{"compound": "TaNb2Si2", "space_group": "P4/mbm", "method": "r2SCAN", "volume [Å3/atom]": 15.8}
{"compound": "Fe4PtNi", "space_group": "Cmmm", "method": "MVS", "density of states within about 0.2 eV of the Fermi energy [states/eV per atom]": 0.850, "near-E_F spin polarization [%]": -68.52, "largest local spin magnetic moment μ_spin [μ_B]": 2.946}
{"compound": "Hf2ZrNbN4", "space_group": "Pmmm", "method": "TPSS", "density of states within about 0.2 eV of the Fermi energy [states/eV per atom]": 0.336}
{"compound": "IrAl5", "space_group": "Pmmm", "system": "+1.6% biaxial strain in the (010) plane", "method": "HISS", "remark": "without LO-TO splitting", "highest-frequency Γ mode without LO–TO splitting [cm⁻¹]": 406}
{"compound": "K2AgRhH6", "space_group": "P-3m1", "method": "GW (G0W0@HSE06)", "theoretical min. direct gap [eV]": 4.449}
{"compound": "MgTiFe4", "space_group": "F-43m", "method": "PET-OMat-S (machine-learned potential)", "remark": "without LO-TO splitting", "highest-frequency Γ mode without LO–TO splitting [cm⁻¹]": 363}
{"compound": "TaPt", "space_group": "P4/nmm", "system": "-1.5% biaxial strain in the (100) plane", "method": "EAM (force field)", "strain-induced change in total energy [meV atom⁻¹]": 2.588, "mean in-plane stress σ_∥ (positive = tensile) [GPa]": -1.619}
{"compound": "Pd2RhIn3", "space_group": "P-3m1", "method": "HSE12s", "volume [Å3/atom]": 17.0}
{"compound": "Ca2IrRhN2", "space_group": "Pmmm", "method": "PBEsol", "lowest zone-center optical phonon frequency (negative if imaginary) [cm⁻¹]": 83.16}
{"compound": "Zr4LiCu", "space_group": "Cmmm", "method": "AM05", "remark": "doubtful: it includes the strain energy of another functional's geometry", "heat of formation [eV/atom]": 0.02}
{"compound": "CaCdZnO3", "space_group": "P21/m", "method": "PBEsol", "remark": "doubtful", "hole conductivity effective mass (directional harmonic mean) [m₀]": 1.390}
{"compound": "LiAlGe", "space_group": "F-43m", "experiment": "a = 5.977 Å (MgAgAs type)", "method": "r2SCAN", "a-axis length [Å]": 5.969, "crystal density [g/cm3]": 3.327, "average distance from each atom to its closest neighbor [Å]": 2.585}
{"compound": "Na2LiAsSe4", "space_group": "I-4", "method": "PBEsol", "theoretical band gap [eV]": 0.84}
{"compound": "TiRuCoGa", "space_group": "F-43m", "method": "LDA", "volume [Å3/atom]": 12.5}
{"compound": "Ti5Pd", "space_group": "Cmmm", "method": "optB86b-vdW", "remark": "doubtful: it includes the strain energy of another functional's geometry", "heat of formation [eV/atom]": -0.19}
{"compound": "Ca2SiO4", "space_group": "Pbam", "method": "vdW-DF-cx", "theoretical band gap [eV]": 3.35}
{"compound": "HfTaCu", "space_group": "P4/mmm", "method": "HSE12+SOC", "theoretical band gap [eV]": 0.00}
{"compound": "Al2In2P2AsSb", "space_group": "P1", "method": "PBEsol", "heat of formation [eV/atom]": -0.28}
{"compound": "NaLaOsH6", "space_group": "F-43m", "method": "HSE06", "electron effective mass [m₀]": 0.74}
{"compound": "K5PS", "space_group": "P4/mmm", "method": "PBEsol", "remark": "doubtful", "average ε_∞": 5.288, "n_∞ (orientational average)": 2.300}
{"compound": "rutile NbO2", "space_group": "P42/mnm", "experiment": "density 5.9 g/cm³ (rutile type), a = 4.82, c = 2.98 Å (C4 (rutile type))", "method": "PBEsol", "crystal density [g/cm3]": 5.932, "average distance from each atom to its closest neighbor [Å]": 2.012, "a-axis length [Å]": 4.922, "lattice parameter c [Å]": 2.886, "⟨d_NN⟩ (Nb site, 6-fold coordination) [Å]": 2.043}
{"compound": "SrPtGe3", "space_group": "I4mm", "system": "at 5 GPa", "method": "r2SCAN", "lowest zone-center optical phonon frequency (negative if imaginary) [cm⁻¹]": 97.72}
{"compound": "Hg2SeTe", "space_group": "P3m1", "system": "+2.25% uniaxial strain along [1-100]", "method": "PET-OMAD-S (machine-learned potential)", "strain-induced change in total energy [meV atom⁻¹]": 1.735, "σ_uniaxial (tensile > 0) [GPa]": 0.789}
{"compound": "Ti5NbAl2C4", "space_group": "P3m1", "method": "r2SCAN", "volume [Å3/atom]": 12.8}
{"compound": "Ca2PdIn", "space_group": "P4/mmm", "method": "PET-MAD-S 1.6 (machine-learned potential)", "bulk modulus K [GPa]": 47}
{"compound": "SbInO3", "space_group": "Pnma", "method": "HSE12", "electron effective mass [m₀]": 0.66}
{"compound": "WC-type ZrTe", "system": "-0.75% uniaxial strain along [11-20]", "method": "PBEsol", "density of states within about 0.2 eV of the Fermi energy [states/eV per atom]": 0.139, "strain-induced change in total energy [meV atom⁻¹]": 0.388, "σ_uniaxial (tensile > 0) [GPa]": -0.780}
{"compound": "TiCuPtAl", "space_group": "F-43m", "method": "r2SCAN-L", "heat of formation [eV/atom]": -0.70}
{"compound": "PtTe3", "space_group": "P4/mmm", "method": "MS-PBEl", "remark": "doubtful", "average electron speed at the Fermi level [10⁵ m/s]": 10.08}
{"compound": "CaZr2Ir2", "space_group": "I4/mmm", "method": "PBEsol", "heat of formation [eV/atom]": -0.64}
{"compound": "YRu2GeSi", "space_group": "I4mm", "method": "PBEsol", "C33 [GPa]": 229.7, "C44 [GPa]": 67.22, "direction-averaged ω_p [eV]": 4.475, "ħω_p,ab [eV]": 3.913, "Drude plasma frequency for light polarized along c [eV]": 5.427, "ρ_0λ averaged over transport directions [10⁻¹⁶ Ω m²]": 13.14}
{"compound": "RbLiH2I4", "space_group": "I222", "method": "PBEsol", "polycrystalline transverse sound velocity [km/s]": 1.114, "Debye temperature derived from elastic moduli [K]": 115.3}